Simulation summary

MnPt$_7$ in Cmmm, +1.5% biaxial strain parallel to (001), zero out-of-plane strain / SevenNet-l3i5 (machine-learned potential) / energy relative to the unstrained cell 10.27 meV/atom / mean in-plane stress, positive in tension 6.842 GPa
MnFe2Pt2Ni5 in P4/mmm, -0.5% uniaxial strain along [100] / CHGNet 0.3.0 (machine-learned potential) / energy relative to the unstrained cell 0.079 meV/atom / uniaxial stress, positive in tension -0.435 GPa
Heusler TiCo$_2$Al in Fm$\bar{3}$m, +3% strain along the [001] axis, no transverse cell relaxation / EAM (force field) / energy relative to the unstrained cell 3.400 meV/atom / uniaxial stress, positive in tension 2.422 GPa
Nb$_2$V$_3$Mo in R$\bar{3}$m, -1% (0001) biaxial strain / r²SCAN+SOC / energy relative to the unstrained cell 2.816 meV/atom / mean in-plane stress, positive in tension -2.903 GPa
Sc$_2$VAsO$_8$ in Amm2, +0.75% (001) biaxial strain / PET-OMat-S (machine-learned potential) / energy relative to the unstrained cell 0.743 meV/atom / mean in-plane stress, positive in tension 1.209 GPa
MoZn in I4/mmm, -2% biaxial strain in the (100) plane / PET-OMAD-S (machine-learned potential) / energy relative to the unstrained cell 12.18 meV/atom / mean in-plane stress, positive in tension -6.978 GPa
CoPtNiSi3 in Pmm2, +1% biaxial strain in the (100) plane, other dimensions held / PET-OMat-S (machine-learned potential) (remark: doubtful: it relaxed to a cell whose proportions differ from the given one's by over 8%) / energy relative to the unstrained cell 3.066 meV/atom / mean in-plane stress, positive in tension 3.520 GPa
body-centered cubic Ag, +3.6% strain along the [001] axis, no transverse cell relaxation / EAM (force field) / energy relative to the unstrained cell 6.088 meV/atom / uniaxial stress, positive in tension 2.887 GPa
SC16 GaAs in Pa$\bar{3}$, -3% strain applied along the [111] axis / Tersoff (force field) / energy relative to the unstrained cell -1.380 meV/atom / uniaxial stress, positive in tension 1.174 GPa
Nb$_2$Co$_3$Cu in R$\bar{3}$m, -1% (10$\bar{1}$0) biaxial strain / SevenNet-0 (machine-learned potential) / energy relative to the unstrained cell 2.268 meV/atom / mean in-plane stress, positive in tension -2.820 GPa
Ir1 Mg2 O6 Zn1 in R3, #146, +1.5% shear, axes [112̄0] and [0001] / MACE-MPA-0 (machine-learned potential) / energy relative to the unstrained cell 0.232 meV/atom / shear stress 0.450 GPa
Ta$_2$Co in I4/mcm, +3% strain along the [110] axis, no transverse cell relaxation / PET-OMAD-S (machine-learned potential) / energy relative to the unstrained cell 11.79 meV/atom / uniaxial stress, positive in tension 8.018 GPa
Ti$_3$VRu$_2$Si$_4$ in Amm2, +3% strain along the [010] axis, no transverse cell relaxation / MACE-MPA-0 (machine-learned potential) (remark: doubtful: it relaxed to a cell whose proportions differ from the given one's by over 8%) / energy relative to the unstrained cell 11.51 meV/atom / uniaxial stress, positive in tension 8.291 GPa
Cs$_2$SiH$_6$ in Fm$\bar{3}$m, -1% strain applied along the [001] axis / PET-OMAD-S (machine-learned potential) / energy relative to the unstrained cell 0.106 meV/atom / uniaxial stress, positive in tension -0.193 GPa
In$_2$O$_3$ in Cmc2$_1$, +3% (001) biaxial strain / r2SCAN / energy relative to the unstrained cell 11.06 meV/atom / mean in-plane stress, positive in tension 3.018 GPa
CrAl in Fd$\bar{3}$m, +3% (110) biaxial strain / PET-OMat-S (machine-learned potential) / energy relative to the unstrained cell 17.88 meV/atom / mean in-plane stress, positive in tension 7.067 GPa
C$_7$H$_{11}$NO$_5$ in P$\bar{1}$, -1% strain applied along the [010] axis / r²SCAN+D3(BJ) / energy relative to the unstrained cell 0.039 meV/atom / uniaxial stress, positive in tension -0.172 GPa
Ga$_4$As$_3$Bi in P$\bar{4}$3m, +1.5% [001]/[110] shear strain / MACE-MPA-0 (machine-learned potential) / energy relative to the unstrained cell 0.592 meV/atom / shear stress 0.487 GPa
Sc$_3$As$_2$Se in P6$_3$/mmc, -1.5% strain applied along the [0001] axis / PET-OMat-S (machine-learned potential) / energy relative to the unstrained cell 1.643 meV/atom / uniaxial stress, positive in tension -1.687 GPa
SrRu2O6 in P-31m, +1.5% biaxial strain in the (11-20) plane / r2SCAN / energy relative to the unstrained cell 2.009 meV/atom / mean in-plane stress, positive in tension 1.776 GPa
tetragonal zircon BiVO4 in I41/amd, +0.75% uniaxial strain along [001] / LDA / energy relative to the unstrained cell 0.537 meV/atom / uniaxial stress, positive in tension 1.780 GPa
In$_5$AlP$_5$Sb in P3m1, +2% strain applied along the [1$\bar{1}$00] axis / PET-OMat-S (machine-learned potential) / energy relative to the unstrained cell 2.410 meV/atom / uniaxial stress, positive in tension 1.431 GPa
CuC$_2$N$_3$ in Cmcm, +2% strain applied along the [001] axis / rev-vdW-DF2 / energy relative to the unstrained cell 1.290 meV/atom / uniaxial stress, positive in tension 1.899 GPa
LaSO in Cmce, -1.2% (010) biaxial strain / PBEsol / energy relative to the unstrained cell 3.072 meV/atom / mean in-plane stress, positive in tension -2.098 GPa